Computed values

Task: estimate the HSEsol result for Ba2TiSnO6 in Fm-3m.
Answer: computed band gap 4.62 eV